Computed values

Within r2SCAN, a Pb5S2Br6(201) slab in #12 is found to have a r²SCAN adsorption energy E_ads of molecularly adsorbed H2S of -0.37 eV.